r²SCAN gives an ordered alloy with Pt substituting for 1 of 16 Mo atoms in Mo (Im-3m, #229) (charge-neutral Mo15Pt cell with Pm-3m symmetry, uniaxial tensile loading along [100], all other stress components relaxed to zero) a length of the most stretched Mo–Mo bond at 11.2% tensile strain of 3.631 Å, a length of the most stretched Mo–Mo bond at 12.5% tensile strain of 3.682 Å and a length of the most stretched Mo–Mo bond at 15% tensile strain of 3.781 Å.